Simulation summary

Formula & Symmetry & Case & Functional & Remark & γ$_{surf}$ [J/m²] \\
\hline
Al5PAs4 & I-4m2 & (100) surface, 6.0 Å film & PET-MAD-S 1.6 (machine-learned potential) & - & 0.9 \\
Ca$_{3}$Au & Pnma, no. 62 & (010) face, 9.7 Å film & SevenNet-l3i5 (machine-learned potential) & - & 0.3 \\
GaB$_{2}$As$_{3}$ & Imm2, no. 44 & (100) face, 7.2 Å film & PBE & - & 0.8 \\
L21 Co$_{2}$NiGe & - & (110) face, 7.9 Å film & PBEsol & - & 2.0 \\
WPtNi & Imm2, no. 44 & (010) face, 9.4 Å film & PET-OMat-S (machine-learned potential) & - & 2.9 \\
HfO$_{2}$ & Pca2$_{1}$, no. 29 & (100) face, 10.4 Å film & PBE & doubtful: it includes the strain energy of another functional's geometry & 1.2 \\
BaZnPF & P4/nmm, no. 129 & (100) face, 4.2 Å film & PET-MAD-S 1.6+D3(BJ) (machine-learned potential) & - & 0.8 \\
alpha-NiS & P6$_{3}$/mmc, no. 194 & (10$\bar{1}$0) face, 9.0 Å film & r2SCAN & doubtful: it includes the strain energy of another functional's geometry & 0.6 \\
fluorite-type NiSi$_{2}$ & - & (111) face, 18.7 Å film & PET-OMat-S (machine-learned potential) & - & 1.1 \\
YTaO$_{4}$ & P2$_{1}$, no. 4 & (100) face, 15.3 Å film & PBEsol & - & 1.2 \\
zinc-blende AlAs & F-43m & (110) surface, 8.1 Å film & PET-MAD-S 1.6 (machine-learned potential) & - & 0.8 \\
MgCd$_{2}$S$_{2}$Se & P3m1, no. 156 & (11$\bar{2}$0) face, 6.3 Å film & PBE & - & 0.4 \\